Simulation summary

Mg<sub>4</sub>Ta<sub>2</sub>O<sub>9</sub> [P321, no. 150]; LDA; hole mass (harmonic mean over directions) 1.542 m_e
Ge<sub>3</sub>Sn<sub>2</sub>S<sub>3</sub>Te<sub>2</sub> [Cm, no. 8]; PBEsol (remark: doubtful: the gap is so narrow that the bands may be inverted); hole mass (harmonic mean over directions) 0.257 m_e
AuS<sub>2</sub>Cl [C222<sub>1</sub>, no. 20], ε = +1% along [100], all other strain components zero; rev-vdW-DF2 (remark: doubtful); hole mass (harmonic mean over directions) 1.513 m_e
C<sub>2</sub>H<sub>8</sub>Cl<sub>2</sub>N<sub>4</sub>Te<sub>2</sub>Zn [P-1, no. 2]; PBEsol (remark: doubtful); hole mass (harmonic mean over directions) 2.705 m_e
Pb<sub>5</sub>S<sub>2</sub>Se<sub>2</sub>Te [C2/m, no. 12]; PBEsol (remark: doubtful: the gap is so narrow that the bands may be inverted); hole mass (harmonic mean over directions) 0.105 m_e
C8H8N2Se2 [C2/c], at 3 GPa; r²SCAN+D3(BJ) (remark: doubtful); hole mass (harmonic mean over directions) 1.916 m_e
SnGeBi<sub>4</sub>Se<sub>8</sub> [R3m, no. 160]; r²SCAN-L; hole mass (harmonic mean over directions) 0.865 m_e; median energy of the optical transitions 2.981 eV
KBa2O6Br [R-3]; GAM (remark: doubtful); hole mass (harmonic mean over directions) 4.455 m_e
Ca2HfTiO6 [I4/m]; vdW-DF2 (remark: doubtful); hole mass (harmonic mean over directions) 0.779 m_e
SnBrI [Pnma, no. 62], lattice parameters set to SnClI values; rVV10; hole mass (harmonic mean over directions) 0.470 m_e; shear modulus (Hill average) 12.72 GPa; Young's modulus (Hill average) 33.34 GPa; Poisson's ratio (Hill average) 0.310
BaSrTl4O4 [P2/m]; rVV10 (remark: doubtful); hole mass (harmonic mean over directions) 0.794 m_e
zinc blende CdS [F-43m, no. 216]; v2-sregTM; hole mass (harmonic mean over directions) 0.333 m_e; vs experiment: CdS (wurtzite, zincblende): hole mass 0.8 m_e (300 K)
HgI [I4/mmm, no. 139]; BEEF-vdW; hole mass (harmonic mean over directions) 1.248 m_e
Li<sub>8</sub>SnSiO<sub>8</sub> [Amm2, no. 38]; PBEsol (remark: doubtful); hole mass (harmonic mean over directions) 5.828 m_e
Zn<sub>6</sub>S<sub>2</sub>Se<sub>3</sub>Te [Pm, no. 6]; rSCAN; hole mass (harmonic mean over directions) 0.341 m_e
CH<sub>2</sub>ClI [Pna2<sub>1</sub>, no. 33], -1% isotropic strain within the (001) plane; rVV10; hole mass (harmonic mean over directions) 2.531 m_e; energy relative to the unstrained cell 0.109 meV/atom; mean in-plane stress, positive in tension -0.079 GPa
Mg<sub>6</sub>Te<sub>5</sub>Se [C2/m, no. 12]; vdW-DF2 (remark: doubtful); hole mass (harmonic mean over directions) 0.635 m_e
Mg<sub>2</sub>Zn<sub>2</sub>SSe<sub>3</sub> [R3m, no. 160], lattice parameters set to Cd<sub>2</sub>Zn<sub>2</sub>SSe<sub>3</sub> values; optB88-vdW; hole mass (harmonic mean over directions) 0.404 m_e
C<sub>3</sub>H<sub>3</sub>BrN<sub>2</sub>O<sub>3</sub> [P2<sub>1</sub>/m, no. 11], +1% isotropic strain within the (001) plane; LDA (remark: doubtful); hole mass (harmonic mean over directions) 2.957 m_e
r-BN, at a pressure of 1.5 GPa; r²SCAN (remark: doubtful); hole mass (harmonic mean over directions) 0.921 m_e
KVCl<sub>6</sub> [F-43m, no. 216], +2% uniaxial strain parallel to [111]; HSE06 (remark: doubtful); hole mass (harmonic mean over directions) 1.901 m_e
Ca2AlTaO6 [Fm-3m], on the lattice of Sr2AlTaO6; WC (remark: doubtful); hole mass (harmonic mean over directions) 1.164 m_e
LuSbO4 [P2/c]; PBEsol (remark: doubtful); hole mass (harmonic mean over directions) 2.667 m_e
CaSe [Pm-3m]; WC; hole mass (harmonic mean over directions) 0.292 m_e
ZnMg<sub>4</sub>Se<sub>2</sub>Te<sub>3</sub> [C2/m, no. 12]; r²SCAN (remark: doubtful); hole mass (harmonic mean over directions) 0.550 m_e
ZnTa<sub>2</sub>O<sub>6</sub> [C2, no. 5], -2.4% isotropic strain within the (001) plane; r²SCAN (remark: doubtful); hole mass (harmonic mean over directions) 1.805 m_e
Ag<sub>3</sub>PSe<sub>4</sub> [Pmn2<sub>1</sub>, no. 31], +0.8% isotropic strain within the (100) plane; PBEsol; hole mass (harmonic mean over directions) 0.761 m_e; energy relative to the unstrained cell 0.721 meV/atom; mean in-plane stress, positive in tension 0.649 GPa
Rb<sub>2</sub>GeBr<sub>3</sub>Cl<sub>2</sub>I [Cm, no. 8]; PBEsol; hole mass (harmonic mean over directions) 0.727 m_e
ThSeF<sub>2</sub> [Pmmn, no. 59], lattice parameters set to ThSF<sub>2</sub> values; PBEsol; hole mass (harmonic mean over directions) 0.488 m_e; shear modulus (Hill average) 55.24 GPa; Young's modulus (Hill average) 148.0 GPa; Poisson's ratio (Hill average) 0.340; longitudinal speed of sound in a polycrystal 4.985 km/s
Na2PtS2 [Immm], -0.8% uniaxial strain along [010]; optPBE-vdW; hole mass (harmonic mean over directions) 1.213 m_e; energy relative to the unstrained cell 0.385 meV/atom; uniaxial stress, positive in tension -0.603 GPa
Nb2Rh2AlSb [I-42d]; r²SCAN; hole mass (harmonic mean over directions) 0.361 m_e; shear modulus (Hill average) 74.30 GPa; Young's modulus (Hill average) 194.8 GPa; elastic constant C11 260.2 GPa; elastic constant C12 129.0 GPa
CuGa<sub>2</sub>PS<sub>2</sub> [I-4m2, no. 119], ε = +4.5% along [001], all other strain components zero; LDA (remark: doubtful: the gap is so narrow that the bands may be inverted); hole mass (harmonic mean over directions) 0.178 m_e